Computed values

formula & symmetry & system & method & remark & result \\
\hline
orthorhombic NiSrGe$_{2}$ & Cmcm, #63 & (001) face, 4.2 Å thick film & N12 & - & work function Φ 2.92 eV \\
Ag3Cu2NiSn2 & P-4m2 & Co substituting for Ni, 1 in 4 & BEEF-vdW & doubtful: it includes the strain energy of another functional's geometry & substitutional energy 0.71 eV \\
AgCu2BiF8 & I422 & neutral Ag interstitial, 24-atom cell & HSE06 & doubtful & calculated largest E$_{g}$ near the Fermi energy 3.045 eV \\
Fe2Ga3 & P-3m1 & - & PBEsol & - & elastic modulus C$_{13}$ 41.89 GPa; elastic modulus C$_{33}$ 312.2 GPa; elastic modulus C$_{44}$ 54.45 GPa; max. atomic spin moment m$_{s}$ 1.957 Bohr magnetons; Poisson's ratio (Voigt–Reuss–Hill average) 0.284; aggregate compressional wave velocity V$_{P}$ 5.223 km s⁻¹ \\
trigonal W$_{3}$V$_{2}$CN$_{4}$ & P3m1, #156 & neutral carbon monovacancy (v$_\text{C}$), 40-atom supercell & HSE06 & doubtful: the average over energy may be far from the value at the Fermi level itself, and can even change the other way & DOS within ~0.4 eV of E$_{F}$ 0.364 states/eV per atom \\
monoclinic Bi$_{2}$SSeI$_{2}$ & Pm, #6 & - & r2SCAN+D3(BJ) & - & average volume per atom 35.5 Å^3/atom \\
trigonal CoTeS & P3m1, #156 & - & r2SCAN & - & DOS within ~0.2 eV of E$_{F}$ 0.466 states/eV per atom; mean Fermi speed 5.237 10⁵ m/s \\
monoclinic Bi$_{2}$Sb$_{4}$Se$_{3}$Te$_{6}$ & Cm, #8 & - & r2SCAN+D3(BJ)-ATM & - & hole effective mass (harmonic mean over directions) 0.127 m0 \\
cubic TbB$_{12}$ & Fm$\bar{3}$m, #225 & - & HSE06 & doubtful: differences from other cells or methods may come from unequal k-meshes, smearings or other settings & spin polarization P close to the Fermi level -64.67 % \\
CeRuSi3 & I4mm & (100) surface, 8.3 Å film & r2SCAN & - & E$_{surf}$ 1.49 J/m² \\
rhombohedral TaS$_{2}$ & R$\bar{3}$m, #166 & sulfur-site oxygen (O$_\text{S}$) (site 1 of 2), substitution level 1/16 & r2SCAN & - & DOS within ~0.4 eV of E$_{F}$ 0.447 states/eV per atom \\
Mg4Zn2CoNiF16 & P-1 & - & TPSS & doubtful: it includes the strain energy of another functional's geometry & E$_{f}$ -2.79 eV/atom \\
cubic SnAuYCa & F$\bar{4}$3m, #216 & (110) face, 7.8 Å thick film & r2SCAN+SOC & - & work function Φ 3.42 eV \\
trigonal SnHfS$_{4}$ & P3m1, #156 & - & r2SCAN+D3(BJ) & - & a-axis length 3.645 Å; c-axis lattice parameter 23.82 Å \\
hexagonal Co$_{2}$Mn$_{2}$SiGe & P$\bar{6}$m2, #187 & (11$\bar{2}$0) face, 7.9 Å thick film & HSE06 & doubtful & work function Φ 4.46 eV \\
rhombohedral Ti$_{2}$PS$_{2}$ & R$\bar{3}$m, #166 & sheet, 2-layer stack & HISS & - & DOS within ~0.2 eV of E$_{F}$ 0.359 states/eV per atom \\